According to r²SCAN, tetragonal Pt2FeGa in I4/mmm has an E_f of -0.5 eV atom⁻¹. At the r²SCAN level, Mg22Ti6O27 in P-1 shows a compression modulus of 175 GPa. At the r²SCAN level, orthorhombic Be18ScHf17NbTe18 in Pmm2 shows a compression modulus of 52 GPa. According to r²SCAN, hexagonal ScAu2Ga in P6_3/mmc has an E_f of -0.7 eV atom⁻¹.